{"formula": "cesium–osmium neutral-atom pair in isolation", "case": "lowest electronic state found, the interaction energy over the bare nuclei's repulsion", "xc": "scalar-relativistic r²SCAN", "remark": "not checked against measurements; lacks spin-orbit coupling, which matters here", "screening function (2 Å apart)": 7.63e-05, "screening function (2.2 Å apart)": 1.12e-05, "screening function (2.4 Å apart)": -3.2e-05, "screening function (2.6 Å apart)": -5.89e-05}
{"formula": "Pca2_1 Hf0.5Zr0.5O2 (010) slab in vacuum (6 cation layers)", "case": "polar axis c, Hf and Zr in alternate planes, with 2 × (O replaced by 2 F) on each face per 27 Å² cell", "xc": "r²SCAN+rVV10", "remark": "not checked against measurements; it may have no barrier to the lower form; only metastable", "surface stress along the cell's 5.06 Å edge (positive if tensile) [N/m]": 0.96, "surface stress perpendicular to the cell's 5.06 Å edge (positive if tensile) [N/m]": 2.01, "magnitude of the shear surface stress along the cell's 5.06 Å edge [N/m]": 0.02}
{"formula": "initially bare amorphous InGaZnO4 surface at an adsorbed HBr coverage of 12.0 nm⁻²", "case": "removal of one surface atom as InBr3(g), 1.16 nm² cell", "xc": "rev-vdW-DF2//r²SCAN+rVV10", "remark": "not checked against measurements; a rebuilt layer, which a real surface needn't reach; an upper bound; one patch of a glass that a learned potential made", "removal energy (at the easiest site found, with any ligands taken from the surface) [eV]": 2.03}
{"formula": "bare W(110) surface", "case": "(cyclopentadienyl)tris(dimethylamido)zirconium adsorbed on a full inhibitor layer of aniline (bound by aniline → C6H6N* + ½ H2; 2.0 per nm²), less one molecule per cell,, 1.48 nm² cell", "xc": "r²SCAN+rVV10", "shortest distance from the molecule's N to the surface's W [Å]": 2.28, "shortest distance from the molecule's Zr to the surface's W [Å]": 3.15, "height of the precursor's Zr above the undisturbed layer's top heavy atom [Å]": 0.6, "net Bader charge of the adsorbed molecule [e]": -0.36}
{"formula": "gaseous CoMe(CO)2", "case": "name: dicarbonyl(methyl)cobalt", "xc": "binary-encounter-Bethe (BEB) theory on Hartree-Fock orbitals with an ωB97M-V threshold", "remark": "not checked against measurements; its ionization threshold is unsure; Hartree-Fock's electronic state may differ from DFT's", "total electron-impact ionization cross section at 70 eV [Å²]": 10.4, "total electron-impact ionization cross section at 100 eV [Å²]": 10.7, "total electron-impact ionization cross section at 200 eV [Å²]": 9.33, "total electron-impact ionization cross section at 500 eV [Å²]": 6.00, "total electron-impact ionization cross section at 1000 eV [Å²]": 3.79}
{"formula": "a Si dangling bond (backed by three N) near the interface of Si3N4 on the polar faces of Al0.25Ga0.75N", "case": "1.0 Å into the amorphous Si3N4 from interface 2, the N face, (000-1), of Al0.25Ga0.75N against Si3N4, total charge +1, reaction: Si-H + H on an anion → bare Si + H2", "xc": "r²SCAN", "remark": "one path at one site in one model; the end is hardly a minimum; only H's modes are counted, with one too many at the saddle; not checked against measurements", "zero-point correction to the forward barrier (with hydrogen) [eV]": -0.133, "zero-point correction to the forward barrier (with deuterium) [eV]": -0.094, "zero-point correction to the reverse barrier (with hydrogen) [eV]": 0.049, "zero-point correction to the reverse barrier (with deuterium) [eV]": 0.034, "zero-point correction to the reaction energy (with hydrogen) [eV]": -0.182, "zero-point correction to the reaction energy (with deuterium) [eV]": -0.129}
{"formula": "polar orthorhombic Hf0.5Zr0.5O2 (space group 29) with cation-site Lu at 6.25% and compensating O vacancies on 1.56% of the O sublattice", "case": "(111) film at 0% biaxial strain, one quasi-random Hf15Zr15Lu2O63 cell, single domain, axis 1 the long one and 3 along the polarization as counted from fluorite", "xc": "r²SCAN+rVV10", "clamped-ion piezoelectric constant e33 [C/m²]": 0.60, "internal-strain part of the piezoelectric constant e33 [C/m²]": -1.87, "clamped-ion elastic constant C33 [GPa]": 431}
{"formula": "amorphous InGaO_x (In/Ga = 1/2)", "case": "In atom (neighbours O at 2.12, 2.13, 2.18, 2.21, 2.29 and 2.39 Å; nearest metal Ga at 3.25 Å; 4.34 Å from the defect) at interstitial H (charge 0; as H on metal; nearest metals Ga at 2.1 Å, Ga at 2.5 Å, In at 2.5 Å, Ga at 2.6 Å and Ga at 3.1 Å)", "xc": "LAK on r²SCAN geometries", "remark": "a learned potential made the glass; the isotropic part lacks core polarization; this form is never the stable one in HSE06", "isotropic ¹¹⁵In hyperfine coupling [MHz]": 29.3, "principal ¹¹⁵In hyperfine value (smallest in size) [MHz]": 26.4, "principal ¹¹⁵In hyperfine value (middle in size) [MHz]": 26.9, "principal ¹¹⁵In hyperfine value (largest in size) [MHz]": 34.6}
{"formula": "gas-phase reaction Y(NiPr2)3 → YH(NiPr2)2 + iPrN=CMe2", "xc": "r²SCAN-D4//PBE0-D3(BJ)", "remark": "not checked against measurements; the saddle lies below the separated products", "activation enthalpy at 298 K (one step) [kJ/mol]": 85.9}
{"formula": "4H-silicon carbide", "case": "Al_Si, 4H polytype, hexagonal (h) Si site, charge -1, no free-carrier scattering, 1e20 defects/cm³", "xc": "HSE06 (partly with r²SCAN force constants) + T-matrix and Boltzmann transport", "remark": "the same calculation in r2SCAN missed its lab check on dopants that give free carriers; the defect's scattering is probably a little low", "mean phonon-defect scattering rate from the force-constant change alone (2 THz) [ns⁻¹]": 0.012, "mean phonon-defect scattering rate from the force-constant change alone (3 THz) [ns⁻¹]": 0.060, "mean phonon-defect scattering rate from the force-constant change alone (4 THz) [ns⁻¹]": 0.20, "mean phonon-defect scattering rate from the force-constant change alone (6 THz) [ns⁻¹]": 1.7, "mean phonon-defect scattering rate from the force-constant change alone (8 THz) [ns⁻¹]": 16, "mean phonon-defect scattering rate from the force-constant change alone (12 THz) [ns⁻¹]": 24}
{"formula": "La-doped monoclinic Hf0.5Zr0.5O2 (P21/c) with La on 6.25% of cation sites and charge-compensating vacancies on 1.56% of O sites", "case": "clamped to the polar phase's (111) plane at +2% biaxial strain, in its own lowest orientation, one quasi-random Hf15Zr15La2O63 cell", "xc": "PBEsol", "remark": "not checked against measurements", "shortest edge of the pseudocubic cell [Å]": 4.983, "middle edge of the pseudocubic cell [Å]": 5.143, "longest edge of the pseudocubic cell [Å]": 5.339}
{"formula": "gaseous IrHCl2", "xc": "PBE0-D3(BJ)", "Ir-H distance (centre to ligand) [Å]": 1.538, "Ir-Cl distance (centre to ligand) [Å]": 2.166, "intrinsic atomic orbital charge on the central Ir [e]": 0.56, "Bader charge on the central Ir [e]": 0.72}
{"formula": "amorphous SiO2 with 4.1 OH/nm²", "case": "reaction Mo(CO)6 → Mo(CO)5* + CO at a full inhibitor layer of butanoic acid (bound by nPrCOOH + OH* → C4H7O2* + H2O; 3.4 per nm²), 1.45 nm² cell, gas at 10 Pa", "xc": "transition-state theory on HSE06-D3(BJ)//r²SCAN+rVV10", "remark": "not checked against measurements; one patch of a glass that a learned potential made; the slab has a lower form; with estimated vibrations", "log10 of the net rate per site in s⁻¹, ignoring competing reactions (150 °C)": -13.0, "log10 of the net rate per site in s⁻¹, ignoring competing reactions (250 °C)": -10.6, "log10 of the net rate per site in s⁻¹, ignoring competing reactions (350 °C)": -9.0}
{"formula": "Si0.75Ge0.25(001)-2×1 with Cl surface coverage, in-plane lattice constant fixed to that of Si (ε = −1.0%)", "case": "reaction SiCl2(g) + Cl* → SiCl3* (insertion in a surface bond) at a surface Si atom, 2.36 nm² cell", "xc": "HSE06-D3(BJ)//r²SCAN+rVV10", "remark": "not checked against measurements; one random arrangement of the alloy", "adsorption energy before reaction (negative if bound) [eV]": -0.36, "reaction energy (from the separated reactants to the product) [eV]": -1.77}
{"formula": "HF adsorbed on Mo(110) precovered with 8.0 O per nm²", "case": "1.12 nm² cell", "xc": "RPBE//rev-vdW-DF2", "remark": "the same calculation in rev-vdW-DF2 missed its lab check on clean surfaces", "adsorption energy (negative if bound) [eV]": -0.01, "change in adsorption energy from the clean surface (positive if weaker) [eV]": 0.04}
{"formula": "pristine TiN(100)", "case": "TiCl4 adsorbed on a full inhibitor layer of bis(dimethylamino)dimethylsilane (bound by SiMe2(NMe2)2 → SiC4H12N* + C2H6N*; 1.1 per nm²), less one molecule per cell,, 1.78 nm² cell", "xc": "r²SCAN+rVV10", "remark": "its electronic state is in doubt", "shortest distance from the molecule's Cl to the surface's Ti [Å]": 2.51, "shortest distance from the molecule's Ti to the surface's N [Å]": 1.95, "height of the precursor's Ti above the undisturbed layer's top heavy atom [Å]": -0.9, "net Bader charge of the adsorbed molecule [e]": -1.04}
{"formula": "bare Cu(111) surface", "case": "RuO4 adsorbed on a full inhibitor layer of acetylacetone (enol) (bound by Hacac → C5H7O2* + ½ H2; 2.7 per nm²), 1.48 nm² cell", "xc": "rev-vdW-DF2//r²SCAN+rVV10", "remark": "not checked against measurements; the inhibitors move aside, over an unknown barrier", "molecular adsorption energy (negative if bound) [eV]": -2.95}
{"formula": "α-Al2O3", "sg": "R-3c", "case": "Si on Al's site, charge -1, no free-carrier scattering, 1e20 defects/cm³, averaged over directions", "xc": "PBEsol (partly with r²SCAN force constants) + T-matrix and Boltzmann transport", "remark": "the same calculation in r2SCAN missed its lab check on dopants that give free carriers; the defect's scattering is probably a little low; rough, as a distortion around the defect is nearly unstable", "reduction of the lattice thermal conductivity at 300 K [%]": 37, "added thermal resistivity at 300 K [m K/kW]": 16}
{"formula": "Co (cobalt)", "sg": "P6_3/mmc", "case": "freestanding 0.86-nm-diameter nanowire oriented along the [10-10] direction, 24 atoms per repeat", "xc": "r²SCAN on rescaled PBEsol geometries", "remark": "a lower magnetic state may have been missed", "density of states at the Fermi level [states/(eV atom)]": 0.793}
{"formula": "Pca2_1 HfO2 (100) slab in vacuum (8 cation layers)", "case": "polar axis c, bare", "xc": "r²SCAN+rVV10", "remark": "this method missed its lab check", "change from the bulk in the spacing between cation layers 1 and 2 (counted from the surface, mean of both faces) [%]": 1.3, "change from the bulk in the spacing between cation layers 2 and 3 (counted from the surface, mean of both faces) [%]": 0.7, "change from the bulk in the spacing between cation layers 3 and 4 (counted from the surface, mean of both faces) [%]": 0.3, "change from the bulk in the spacing between cation layers 4 and 5 (counted from the surface, mean of both faces) [%]": 0.2}
{"formula": "amorphous Ga2O3 (a-Ga2O3)", "case": "Ga atom (with a share of the trapped electrons; neighbours O at 1.90, 1.92 and 1.95 Å; nearest metal Ga at 2.51 Å; 1.22 Å from the defect) at an O vacancy (charge 0; the missing O was bonded to 3 Ga; nearest metals Ga at 1.2 Å, Ga at 1.9 Å, Ga at 2.5 Å, Ga at 3.3 Å and Ga at 3.4 Å)", "xc": "HSE06 ΔSCF on r²SCAN geometries", "remark": "not checked against measurements; a learned potential made the glass; includes a lasting rearrangement of the glass", "core-level Ga 2p binding-energy shift (relative to its element's mean in the defect-free film) [eV]": -0.04}
{"formula": "gaseous ZrCl3(NHtBu)⁺", "case": "doublet, cation of: (tert-butylamido)trichlorozirconium", "xc": "ωB97X-D3(BJ)", "shortest Zr-Cl distance (center to ligand) [Å]": 2.278, "longest Zr-Cl distance (center to ligand) [Å]": 2.289, "Zr-N distance [Å]": 2.219, "smallest Cl-Zr-Cl angle [degrees]": 112, "largest Cl-Zr-Cl angle [degrees]": 115, "smallest Cl-Zr-N angle [degrees]": 100}
{"formula": "zinc-blende Si0.5Ge0.5", "case": "Rh_Si, an ordered alloy, in its lowest form at each charge", "xc": "HSE06", "remark": "the same atoms are lower as another defect; the spin is unsure; not checked against measurements", "change in formation energy at a hydrostatic volume change of -1.5% (charge -1, Fermi level at the valence band top) [meV]": -23, "change in formation energy at a hydrostatic volume change of +1.5% (charge -1, Fermi level at the valence band top) [meV]": 20, "change in formation energy at -2% biaxial strain in the (001) plane in the most favourable orientation (charge -1, Fermi level at the valence band top) [meV]": -372, "change in formation energy at +2% biaxial strain in the (001) plane in the most favourable orientation (charge -1, Fermi level at the valence band top) [meV]": -308, "change in formation energy at -1% strain under uniaxial stress along [110] in the most favourable orientation (charge -1, Fermi level at the valence band top) [meV]": -135, "change in formation energy at +1% strain under uniaxial stress along [110] in the most favourable orientation (charge -1, Fermi level at the valence band top) [meV]": -162}
{"formula": "β-Si3N4(0001) with 6.0 × 10¹⁴ NH2/cm² and 6.0 × 10¹⁴ NH/cm²", "case": "etch step (*N)2(*NH)Si(OCH3) + H2O(g) → (*N)2Si(OCH3)(OH)···*NH2 (H2O adding across the Si-N back bond (to *NH)), 1.50 nm² cell", "xc": "r²SCAN+rVV10", "change in the cell's outward dipole (with the products adsorbed, from the surface before the step) [e Å]": -0.08}
{"formula": "initially bare MgO(100), after adsorbing 0.7 HBr per nm²", "case": "reaction HBr(g) → HBr(surface, split or whole), 1.41 nm² cell", "xc": "r²SCAN+rVV10", "remark": "not checked against measurements", "mean reaction energy (from zero up to this coverage) [eV]": -1.50}
{"formula": "reaction Ir(MeCp)(chd)* + O* → Ir(cyclo[CH2CHCHCHCHCH])(MeCp)* + OH* on Ir(111) precovered with 7.4 O per nm²", "case": "1.61 nm² cell, chd: 1,3-cyclohexadiene", "xc": "RPBE//rev-vdW-DF2", "remark": "the barrier may be too high, as the path starts above the reactants' lowest state; the clean surface's cell may differ in width", "energy of the transition state less that on the clean surface, both relative to the gas [eV]": 0.24}
{"formula": "amorphous indium gallium zinc oxide with an atomic ratio of In:Ga:Zn = 1:2:1", "case": "Ga atom (neighbours O at 1.80, 1.85, 1.85 and 1.93 Å; nearest metal In at 2.92 Å; 2.48 Å from the defect) at an O vacancy (charge +2; the missing O was bonded to 1 In and 2 Ga; nearest metals Ga at 2.1 Å, In at 2.4 Å, Ga at 2.5 Å, Ga at 3.2 Å and Ga at 3.4 Å)", "xc": "r²SCAN", "remark": "not checked against measurements; a learned potential made the glass; without the cell's charged background, about 0.2 eV higher per unit of positive charge; with the core hole its sign may differ", "initial-state Ga 1s binding-energy shift (relative to its element's mean in the defect-free film) [eV]": 0.47, "initial-state Ga 1s binding-energy shift (relative to the same atom without the defect) [eV]": 0.74}
{"formula": "CuAl2", "sg": "I4/mcm", "case": "interstitial C, most stable site, C next to 4 Al", "xc": "r²SCAN", "shortest C-Al distance [Å]": 1.95, "distance of C from the nearest ideal Al site [Å]": 1.81}
{"formula": "gas-phase reaction BiH2(NiPr2) → BiH3 + iPrN=CMe2", "xc": "transition-state theory on CCSD(T)//PBE0-D3(BJ)", "remark": "not checked against measurements", "log10 of the high-pressure rate constant in s⁻¹ (200 °C)": -13.0, "log10 of the high-pressure rate constant in s⁻¹ (300 °C)": -8.4, "log10 of the high-pressure rate constant in s⁻¹ (400 °C)": -5.1}
{"formula": "amorphous indium gallium zinc oxide with an atomic ratio of In:Ga:Zn = 4:1:1", "case": "In atom (neighbours O at 2.11, 2.12, 2.14, 2.26, 2.32 and 2.38 Å; H at 2.20 Å; nearest metal In at 3.24 Å; 2.2 Å from the defect) at interstitial H (charge 0; as H on metal; nearest metals In at 2.2 Å, In at 2.6 Å, Ga at 2.6 Å, In at 2.7 Å and In at 3.0 Å)", "xc": "HSE06 on r²SCAN geometries", "remark": "a learned potential made the glass; the structure isn't a minimum in HSE06; this method's Ga and In couplings were 30 to 70% too small in two measured radicals; the isotropic part lacks core polarization; this form is never the stable one in HSE06", "isotropic ¹¹⁵In hyperfine coupling [MHz]": -367, "principal ¹¹⁵In hyperfine value (smallest in size) [MHz]": -347, "principal ¹¹⁵In hyperfine value (middle in size) [MHz]": -375, "principal ¹¹⁵In hyperfine value (largest in size) [MHz]": -380}
{"formula": "S_Mo in free-standing monolayer 2H-MoS2 under 2% biaxial compressive strain", "xc": "HSE06", "remark": "such values missed their lab check", "transition level above valence band (-1/-2) [eV]": 2.63, "transition level below conduction band (-1/-2) [eV]": -0.13, "transition level relative to the vacuum level (-1/-2) [eV]": -3.66}
{"formula": "bare Al(111) surface", "case": "etch step SF6(g) → 3 F (each on 1 Al) + SF3 (near the surface, with no covalent bond to it), where the SF3 is held as a cation (SF6 breaking its S-F bond), 1.10 nm² cell", "xc": "r²SCAN+rVV10", "remark": "a structure isn't fully relaxed", "F-S distance at the transition state (a bond that the reaction breaks) [Å]": 1.77, "lower bound on the transition state's imaginary frequency [cm-1]": 403}